Computed values

Cs2MnCl4 (space group I4/mmm)
functional: r2SCAN+U+rVV10
compression modulus: 24 GPa